Calculated properties

orthorhombic RhMnP (space group Pnma)
functional: rMS-RPBEl
remark: doubtful: it includes the strain energy of another functional's geometry
formation energy per atom: -0.7 eV per atom

monoclinic Zn3BeSeTe3 (space group Cm)
functional: vdW-DF3-opt1
remark: doubtful: it includes the strain energy of another functional's geometry
formation energy per atom: -0.4 eV per atom

rhombohedral Sn4Ti7 (space group R-3m)
functional: PBEsol
formation energy per atom: -0.4 eV per atom

monoclinic Bi5PbSnBa4 (space group Pm)
functional: PBEsol
formation energy per atom: -0.7 eV per atom

monoclinic ZnSnMg2O4 (space group Pm)
functional: PBEsol
formation energy per atom: -1.9 eV per atom

tetragonal Zn2Ni5As (space group I4/mmm)
functional: rMS-RPBEl
remark: doubtful: it includes the strain energy of another functional's geometry
formation energy per atom: -0.2 eV per atom

rhombohedral PdMnTe2 (space group R3m), nanosheet, 1L
functional: r2SCAN+rVV10
formation energy per atom: -0.3 eV per atom

monoclinic ordered Ta1.25Nb0.75C (space group Cm)
functional: optB86b-vdW
remark: doubtful: it includes the strain energy of another functional's geometry
formation energy per atom: -0.6 eV per atom

rhombohedral perovskite NiLaO3
functional: PBEsol
remark: doubtful
formation energy per atom: -2.3 eV per atom

monoclinic Ge2C3 (space group Cm)
functional: PBEsol
formation energy per atom: 0.6 eV per atom

trigonal Zn4Cd2S5Te (space group P3)
functional: PBEsol
formation energy per atom: -0.7 eV per atom

tetragonal Ag8Y (space group I4/mmm)
functional: PET-MAD-S 1.6 (machine-learned potential)
formation energy per atom: -0.1 eV per atom